| Compound | Space group | System | Functional | Remark | Result |
|---|---|---|---|---|---|
| Li2O (lithium oxide) | Fm-3m | under biaxial strain of +2.4% in the (110) plane | AM05 | - | strain energy Es 4.924 meV/atom; mean in-plane stress σ∥ (positive = tensile) 4.064 GPa |
| spinel MgV2O4 | - | uniaxial [001] strain of +0.8% | SevenNet-0 (machine-learned potential) | not the ground state | strain energy Es -0.016 meV/atom; uniaxial stress σ (positive in tension) -0.023 GPa |
| Li2NaTaS4 (lithium sodium tantalum sulfide) | P-42m | under biaxial strain of +1.5% in the (001) plane | r2SCAN meta-GGA | - | strain energy Es 1.305 meV/atom; mean in-plane stress σ∥ (positive = tensile) 0.426 GPa |
| rock-salt ZnO | Fm-3m | +1.5% uniaxial strain along [001] | PET-MAD-S 1.6 (machine-learned potential) | - | strain energy Es 0.981 meV/atom; uniaxial stress σ (positive in tension) 2.071 GPa |
| ordered Cs0.5K0.25Rb0.25AuSe | Imm2 | uniaxial [100] strain of -2% | DFT (PBEsol) | - | strain energy Es 1.632 meV/atom; uniaxial stress σ (positive in tension) -0.815 GPa |
| MgCd2Se3 (magnesium cadmium selenide) | Cmc21 | under biaxial strain of +2% in the (001) plane | PET-OMAD-S (machine-learned potential) | - | strain energy Es 5.098 meV/atom; mean in-plane stress σ∥ (positive = tensile) 1.502 GPa |
| Ga1 In5 P4 Sb2 | C222 | uniaxial [010] strain of +1% | r2SCAN meta-GGA | - | strain energy Es 0.481 meV/atom; uniaxial stress σ (positive in tension) 0.565 GPa |
| Ca1 Mn1 O6 Si2 | R-3 | uniaxial [11-20] strain of -1% | SevenNet-l3i5 (machine-learned potential) | - | strain energy Es 0.443 meV/atom; uniaxial stress σ (positive in tension) -1.065 GPa |